{"formula": "glassy InGaZnO₄", "case": "O atom (bonded to 1 In and 3 Zn at 1.90 to 2.18 Å), quenched, defect-free, sample ID 8", "xc": "DFT-r2SCAN", "remark": "such values missed their lab check; a learned potential made the glass", "quadrupole coupling C_Q of ¹⁷O [MHz]": 0.58, "field-gradient asymmetry η": 0.07}
{"formula": "amorphous In-Ga-Zn oxide (In:Ga:Zn = 4:2:3)", "case": "O atom (bonded to 2 In, 1 Ga and 1 Zn; 3.61 Å from the defect) at an O vacancy (charge +2; the missing O was bonded to 1 In, 1 Ga and 2 Zn; nearest metals Zn at 2.3 Å, Zn at 2.3 Å, Ga at 2.9 Å, Ga at 3.2 Å and In at 3.7 Å)", "xc": "DFT-r2SCAN", "remark": "such values missed their lab check; a learned potential made the glass; includes a lasting rearrangement of the glass", "quadrupole coupling C_Q of ¹⁷O [MHz]": 3.08, "field-gradient asymmetry η": 0.80}
{"formula": "amorphous In-Ga-Zn-O (In:Ga:Zn = 2:1:1)", "case": "O atom (bonded to 1 Ga and 2 Zn; to 1 Ga and 3 Zn without the defect; 2.74 Å from the defect) at an O vacancy (charge 0; the missing O was bonded to 1 Ga and 2 Zn; nearest metals Ga at 1.6 Å, Zn at 1.6 Å, Zn at 2.8 Å, Zn at 3.0 Å and Zn at 3.3 Å)", "xc": "HSE06 on r2SCAN geometries", "remark": "such values missed their lab check; a learned potential made the glass", "quadrupole coupling C_Q of ¹⁷O [MHz]": 4.62}
{"formula": "amorphous In-Ga-Zn oxide (In:Ga:Zn = 3:1:2)", "case": "O atom (bonded to 2 In and 2 Zn at 1.93 to 2.22 Å), defect-free, quenched sample 2", "xc": "LAK on r2SCAN geometries", "remark": "such values missed their lab check; a learned potential made the glass", "quadrupole coupling C_Q of ¹⁷O [MHz]": 3.25}
{"formula": "amorphous In-Ga-Zn-O (In:Ga:Zn = 5:1:3)", "case": "O atom (bonded to 1 In and 3 Zn; 3.40 Å from the defect) at interstitial H (charge -1; as H on metal; nearest metals In at 1.8 Å, In at 2.1 Å, Zn at 2.3 Å, In at 3.2 Å and In at 3.3 Å)", "xc": "HSE06 on r2SCAN geometries", "remark": "such values missed their lab check; a learned potential made the glass; usually not the lowest form at this charge; includes a lasting rearrangement of the glass", "quadrupole coupling C_Q of ¹⁷O [MHz]": -2.43}
{"formula": "amorphous In-Ga-Zn oxide (In:Ga:Zn = 10:1:1)", "case": "O atom (bonded to 3 In and 1 Zn at 2.13 to 2.24 Å), defect-free, quenched sample 2", "xc": "r2SCAN with semicore states", "remark": "such values missed their lab check; a learned potential made the glass", "quadrupole coupling C_Q of ¹⁷O [MHz]": 1.40}
{"formula": "amorphous In-Ga-Zn-O (In:Ga:Zn = 1:3:2)", "case": "O atom (of a hydroxyl; neighbours Ga at 1.88 Å (which has 4 O), In at 2.14 Å (5 O); H at 1.007 Å; 1.01 Å from the defect) at interstitial H (charge +1; as a hydroxyl; nearest metals Ga at 2.4 Å, In at 2.7 Å, In at 2.7 Å, Ga at 3.0 Å and Zn at 3.3 Å)", "xc": "DFT-r2SCAN", "remark": "such values missed their lab check; a learned potential made the glass", "quadrupole coupling C_Q of ¹⁷O [MHz]": 5.86, "field-gradient asymmetry η": 0.56}
{"formula": "amorphous In-Ga-Zn oxide (In:Ga:Zn = 2:2:1)", "case": "O atom (bonded to 1 In, 1 Ga and 1 Zn at 1.82 to 2.09 Å), defect-free, quenched sample 8", "xc": "r2SCAN with semicore states", "remark": "such values missed their lab check; a learned potential made the glass", "quadrupole coupling C_Q of ¹⁷O [MHz]": 6.08}
{"formula": "amorphous In-Ga oxide (In:Ga = 1:1)", "case": "O atom (of a hydroxyl; neighbours In at 2.18 Å (which has 6 O), In at 2.24 Å (6 O), In at 2.61 Å (5 O); H at 0.975 Å; 0.97 Å from the defect) at interstitial H (charge -1; as a hydroxyl; nearest metals In at 2.4 Å, In at 2.5 Å, Ga at 2.8 Å, In at 2.9 Å and In at 3.0 Å)", "xc": "HSE06 on r2SCAN geometries", "remark": "such values missed their lab check; a learned potential made the glass; it may ionize in a larger cell; metals trap two of the electrons, and in HSE06 such forms are almost never as stable as charge +1; includes a lasting rearrangement of the glass; the sign means little, as η is near 1", "quadrupole coupling C_Q of ¹⁷O [MHz]": -5.49, "field-gradient asymmetry η": 0.93}